Computed values

With r²SCAN, we obtain for a (10-10) slab of hexagonal Si1 Sn3 Zr5 (#193) a surface energy of 1.5 J/m². Calculations on a (11-20) slab of hexagonal Au5 Tl1 (#191) with r²SCAN yield a surface energy of 0.7 J/m².